gaseous Zr(OiPr)3, name: triisopropoxozirconium
functional: ωB97X-D3(BJ)
ZPE: 8.023 eV

clean W(110), full inhibitor layer of C6H6 (bound by C6H6 → C6H5* + ½ H2), supercell area 1.48 nm², surface density 2.7 molecules per nm²
functional: r²SCAN+rVV10
work function: 3.51 eV

amorphous phase of In-Ga-Zn-O with 2:1:1 cation stoichiometry, 12 non-hydroxyl O atoms (those within 4 Å of the defect) at interstitial H (charge -1; as a hydroxyl; nearest metals Ga at 2.4 Å, In at 2.7 Å, In at 2.9 Å, Zn at 2.9 Å and In at 3.1 Å)
functional: r2SCAN
remark: not checked against measurements; a learned potential made the glass; the structure isn't a minimum in HSE06; it may ionize in a larger cell; metals trap two of the electrons, and in HSE06 such forms are almost never as stable as charge +1; includes a lasting rearrangement of the glass; without the cell's charged background, about 0.2 eV higher per unit of positive charge
mean O 1s binding energy shift in the initial-state approximation, relative to the same atoms without the defect: -0.25 eV

SiH3SiH2(ads) → SiH3(ads) + SiH2(ads) on Mo3Si(110) with Si termination
functional: harmonic transition-state theory on r²SCAN+rVV10//rev-vdW-DF2
remark: the same calculation in rev-vdW-DF2 missed its lab check on barriers
log10 kb (s⁻¹ per site, unit coverages) at 300 °C: 6.4

dissociation of GeH2(SiH3) into GeH(SiH3) and H in the gas phase
functional: PBE0-D3(BJ)//ωB97X-D3(BJ)
remark: not checked against measurements
BDE at 0 K: 2.56 eV

the gas-phase dissociation MoMeF4⁻ → MoF4⁻ + CH3
functional: ωB97M-V//ωB97X-D3(BJ)
remark: not checked against measurements
reaction energy for dissociation at 0 K: 2.20 eV

cyclo[CH2CH2CH2CH2CH2CH2CH2CH2]/PtSi(011), Si-terminated (axes b < a < c)
functional: detailed balance with unit sticking on r²SCAN+rVV10//rev-vdW-DF2
remark: the same calculation in rev-vdW-DF2 missed its lab check on binding energies
log10 of the thermal desorption rate constant k_des in s⁻¹ at 200 °C: 9.9
log10 of the thermal desorption rate constant k_des in s⁻¹ at 300 °C: 11.0
log10 of the thermal desorption rate constant k_des in s⁻¹ at 400 °C: 11.7

amorphous indium gallium oxide with an atomic In:Ga ratio of 3:1, O atom (bonded to 4 In at 2.12 to 2.24 Å), quenched, defect-free, sample ID 2
functional: r2SCAN
remark: such values missed their lab check; a learned potential made the glass
¹⁷O quadrupole coupling constant (C_Q): -2.34 MHz
quadrupole asymmetry parameter η: 0.46

one fluorine atom introduced into the amorphous Ta2N structure, results from individual cells averaged
functional: r2SCAN
remark: not checked against measurements; a cell of the glass isn't fully settled; a most stable site has a host atom moved to another place, and a lower one may have been missed; a learned potential made the glass
zero-point correction to the solution energy at the most stable site (from F2 gas): 0.02 eV
zero-point correction to the activation energy of diffusion: 0.00 eV

cleavage of the Si–Si bond in the Si cluster model SiF3-SiH3 by aqueous OH⁻, 3 additional explicit water molecules, 1 M etchant, associative mechanism
functional: ωB97M-V/C-PCM//B3LYP-D4
remark: this method missed its lab check; the change with temperature is unreliable
log10 of the reaction rate per bond in 1/s from the Eyring equation at 80 °C with 1 M etchant: 2.9

Si(111)/SiO2 system, Si dangling bond (backed by three Si, a centre of the Pb family) near the interface, 0.9 angstroms inside the silicon from interface 2
functional: r2SCAN
remark: one site in one model; shallow levels aren't counted
stable charge state q for EF = EV (Si): 0.00 e
stable charge state at the Si CBM: -1 e

amorphous phase of In-Ga-Zn-O with 4:2:3 cation stoichiometry, In atom (bonded to 6 O at 2.04 to 2.30 Å), quenched, defect-free, sample ID 6
functional: LAK on r²SCAN geometries
remark: such values missed their lab check, which had only other elements; a learned potential made the glass; the sign means little, as η is near 1
¹¹⁵In NQCC (C_Q): 235 MHz